Q: What does r2SCAN+rVV10 give for Zn5Te3Se2 [C2]?
A: The ΔEf is -0.64 eV/atom.

Task: estimate the r2SCAN+rVV10 result for PtSnO [P4/nmm, No. 129].
Answer: ΔEf -1.00 eV/atom

Q: What does DFT-r2SCAN give for Ba₃Zr₂O₆ [I4/mmm, No. 139]?
A: The ΔEf is -3.17 eV/atom.

Q: What does DFT-r2SCAN give for CaCr₆Sn [Pmma, No. 51]?
A: The ΔEf is -0.06 eV/atom.